First-principles data

Compound, Space group, Functional, Result
Sr2NbN3, C2/c, r2SCAN, elastic constant (C11) 128 GPa; elastic constant (C12) 44.5 GPa; elastic constant (C13) 42.9 GPa; elastic constant (C22) 159 GPa; elastic constant (C23) 52.2 GPa; elastic constant (C33) 146 GPa
SrGa3Sn, Imm2, r2SCAN, elastic constant (C44) 28.0 GPa; elastic constant (C55) 37.7 GPa; elastic constant (C66) 18.3 GPa
VNi4Al3, #123, r2SCAN, elastic constant (C11) 328 GPa; elastic constant (C12) 68.7 GPa; elastic constant (C13) 149 GPa; elastic constant (C33) 241 GPa; elastic constant (C44) 121 GPa; elastic constant (C66) 32.8 GPa
Sr3Pd2Sn7, #65, r2SCAN, elastic constant (C44) 20.5 GPa; elastic constant (C55) 28.8 GPa; elastic constant (C66) 25.9 GPa
PdCuZn2, #123, r2SCAN, elastic constant (C11) 182 GPa; elastic constant (C12) 116 GPa; elastic constant (C13) 139 GPa; elastic constant (C33) 164 GPa; elastic constant (C44) 83.2 GPa; elastic constant (C66) 52.4 GPa
HfZrNi4Ga2, #187, r2SCAN, elastic constant (C11) 285 GPa; elastic constant (C12) 129 GPa; elastic constant (C13) 108 GPa; elastic constant (C33) 269 GPa; elastic constant (C44) 63.3 GPa
AgSc(SeO4)2, #12, r2SCAN, elastic constant (C46) 9.0 GPa
BaPtGaSn2, I4mm, r2SCAN, elastic constant (C11) 114 GPa; elastic constant (C12) 33.7 GPa; elastic constant (C13) 50.6 GPa; elastic constant (C33) 114 GPa; elastic constant (C44) 36.1 GPa; elastic constant (C66) 33.3 GPa